According to rVV10, Ni substituting for Ti in 1T-TiS2 (P-3m1) (1 in 9) has a substitution energy of 3.9 eV.
According to DFT (LDA), Sb substituting for Bi in LiBaBi (P63/mmc) (1 in 8) (remark: doubtful: it includes the strain energy of another functional's geometry) has a substitution energy of -0.2 eV.
At the DFT-HSE06 level, Na at the Si position (Na_{Si}) in Zr2Si (No. 140) (substituted fraction x = 1/8) shows a substitution energy of 5.4 eV.
According to rVV10, vanadium at the Ti position in Ti2PS2 (No. 166) (substituted fraction x = 1/14) has a substitution energy of 1.4 eV.
At the DFT-r2SCAN level, Si at the Ge position (Si_{Ge}) (4-fold site) in Sr2Pt4AlGe3 (No. 115) (substituted fraction x = 1/12) shows a substitution energy of -0.3 eV.
According to PET-MAD-S 1.6 (machine-learned potential), vanadium at the Sc position (4-fold site) in Sc5Co2Te (No. 69) (substituted fraction x = 1/20) has a substitution energy of 0.2 eV.
At the r2SCAN+rVV10+SOC level, As substituting for S (site 2 of 2) in Hf2TaS4Se2 (P-3m1) (1 in 16) (remark: doubtful: it includes the strain energy of another functional's geometry) shows a substitution energy of 2.7 eV.
At the r2SCAN+SOC level, Sb at the Cd position (Sb_{Cd}) in Na6CdGe2 (No. 12) (substituted fraction x = 1/4) (remark: doubtful: it includes the strain energy of another functional's geometry) shows a substitution energy of 0.1 eV.
According to DFT-HSE06, Cd at the Mg position (Cd_{Mg}) in MgIr2In (No. 225) (substituted fraction x = 1/8) has a substitution energy of 1.4 eV.
At the AM05 level, Pt at the Ag position (Pt_{Ag}) in AgGeTaO5 (No. 15) (substituted fraction x = 1/4) (remark: doubtful: it includes the strain energy of another functional's geometry) shows a substitution energy of 3.0 eV.
According to r2SCAN+D3(BJ), Ca at the Na position (Ca_{Na}) in NaLaOsH6 (No. 216) (substituted fraction x = 1/8) (remark: doubtful) has a substitution energy of -0.1 eV.
According to r2SCAN+SOC, Na substituting for Si in fluorite-type CoSi2 (Fm-3m) (1 in 16) has a substitution energy of 3.4 eV.
At the DFT-r2SCAN level, Au substituting for Cu in La2Cu2Ga (C2/m) (1 in 14) shows a substitution energy of -1.1 eV.
According to DFT-PBEsol, Y at the Ca position (Y_{Ca}) in beta-CaB2H8 (No. 84) (substituted fraction x = 1/4) has a substitution energy of 1.4 eV.
At the DFT-PBEsol level, Fe at the Co position (Fe_{Co}) (site 2 of 3) in Sr2RuCo3Ge4 (No. 21) (substituted fraction x = 1/9) (remark: doubtful: it relaxed to a cell whose proportions differ from the given one's by over 8%) shows a substitution energy of 0.3 eV.
According to r2SCAN+rVV10, Se at the Te position (Se_{Te}) (site 2 of 5) in ordered PtS0.75Te1.25 (No. 156) (substituted fraction x = 1/20) has a substitution energy of -0.1 eV.
According to TM, Y substituting for Zr (site 2 of 2) in D024 ZrPt3 (P63/mmc) (1 in 8) (remark: doubtful: it includes the strain energy of another functional's geometry) has a substitution energy of 0.2 eV.
At the DFT-PBEsol level, Au at the Ni position (Au_{Ni}) in Nb5Ni4P4 (No. 2) (substituted fraction x = 1/8) shows a substitution energy of 2.0 eV.
According to r2SCAN+rVV10, Rh substituting for Fe in LiLa2FeO6 (R-3) (1 in 4) (remark: not the ground state) has a substitution energy of 2.7 eV.
At the PET-OMat-S (machine-learned potential) level, Tl at the Al position (Tl_{Al}) (4-fold site) in Sr2Ag4ZnAl3 (No. 115) (substituted fraction x = 1/12) shows a substitution energy of 0.2 eV.
At the r2SCAN+D3(BJ) level, Zn substituting for Al in AlBNP (R3m) (1 in 13) shows a substitution energy of 2.0 eV.
According to DFT-HSE06, P at the S position (P_{S}) in NiRh2S4 (No. 141) (substituted fraction x = 1/16) (remark: doubtful: it includes the strain energy of another functional's geometry) has a substitution energy of 0.4 eV.
According to DFT-PBEsol, Lu at the Pt position (Lu_{Pt}) in fluorite-type PtSn2 (No. 225) (substituted fraction x = 1/8) has a substitution energy of 1.8 eV.
At the r2SCAN+SOC level, Bi at the Si position (Bi_{Si}) in LaCu2GeSi (No. 107) (substituted fraction x = 1/5) (remark: doubtful: it includes the strain energy of another functional's geometry) shows a substitution energy of 0.8 eV.